Simulation summary

ordered In<sub>2.5</sub>Ga<sub>0.5</sub>O<sub>4</sub> (111) surface [No. 216]
functional: r2SCAN+rVV10
γ<sub>surf</sub>: 0.29 J m-2

AgGaSi2As2P2 [P-4], (102) surface
functional: r2SCAN
remark: may be polar
γ<sub>surf</sub>: 0.77 J m-2

Li<sub>4</sub>Ni<sub>3</sub>Ti<sub>2</sub>O<sub>9</sub> (13-2) surface [No. 12]
functional: r2SCAN
γ<sub>surf</sub>: 0.92 J m-2

V<sub>2</sub>Mo<sub>3</sub>H (107) surface [No. 119]
functional: r2SCAN
γ<sub>surf</sub>: 2.89 J m-2

ordered CuMgHg<sub>1.5</sub>Cd<sub>0.5</sub>GaTe<sub>5</sub> (101) surface [No. 5]
functional: r2SCAN+rVV10
γ<sub>surf</sub>: 0.39 J m-2

HgTiMoO<sub>6</sub> (010) surface [No. 60]
functional: r2SCAN
γ<sub>surf</sub>: 0.28 J m-2

alpha-zirconium (21-30) surface
functional: r2SCAN+D4
γ<sub>surf</sub>: 1.88 J m-2
lab value: Zr (α (hcp), P63/mmc): mean surface energy = 1.9 J/m²

Ca6RuBi2 [P21/c], (100) surface
functional: r2SCAN
γ<sub>surf</sub>: 0.58 J m-2

VW2Si6 [I4/mmm], (105) surface
functional: r2SCAN
γ<sub>surf</sub>: 2.40 J m-2

Ge<sub>2</sub>Sb<sub>2</sub>S<sub>7</sub> (011) surface [No. 43]
functional: r2SCAN
γ<sub>surf</sub>: 0.18 J m-2

BeZrN<sub>2</sub> (01-12) surface [No. 156]
functional: r2SCAN
γ<sub>surf</sub>: 1.30 J m-2

phosphoryl nitride (PON) [No. 46], (010) slab
functional: r2SCAN
γ<sub>surf</sub>: 1.08 J m-2

B19 WIr (001) surface
functional: r2SCAN
γ<sub>surf</sub>: 2.69 J m-2

CsGeTe<sub>2</sub> (012) surface [No. 14]
functional: r2SCAN+rVV10
γ<sub>surf</sub>: 0.27 J m-2

Li<sub>2</sub>CaTiO<sub>4</sub> (001) surface [No. 121]
functional: r2SCAN
γ<sub>surf</sub>: 0.83 J m-2

wurtzite beryllium monosulfide (21-30) surface
functional: r2SCAN
γ<sub>surf</sub>: 0.65 J m-2

Sc<sub>2</sub>HfAu<sub>6</sub> (116) surface [No. 139]
functional: PBEsol
γ<sub>surf</sub>: 1.64 J m-2

Li<sub>2</sub>BaW<sub>2</sub>O<sub>8</sub> (011) surface [No. 15]
functional: r2SCAN
γ<sub>surf</sub>: 0.43 J m-2

Cr<sub>2</sub>AlB<sub>2</sub> MAB phase (041) surface
functional: r2SCAN
γ<sub>surf</sub>: 2.28 J m-2

Ta<sub>5</sub>Al<sub>3</sub> (112) surface [No. 115]
functional: r2SCAN
γ<sub>surf</sub>: 2.18 J m-2

Ag<sub>2</sub>HgTiS<sub>4</sub> (120) surface [No. 31]
functional: r2SCAN+rVV10
γ<sub>surf</sub>: 0.34 J m-2

ordered CdIn<sub>3</sub>SnAs<sub>0.5</sub>P<sub>4.5</sub> (40-1) surface [No. 5]
functional: r2SCAN+rVV10
γ<sub>surf</sub>: 0.86 J m-2

Ca2BeH2F4 [I-42m], (114) surface
functional: r2SCAN+rVV10
remark: perhaps lowered by a distortion
γ<sub>surf</sub>: 0.51 J m-2

Fe<sub>3</sub>RhO<sub>6</sub> (10-17) surface [No. 146]
functional: r2SCAN+U
remark: may be polar
γ<sub>surf</sub>: 1.55 J m-2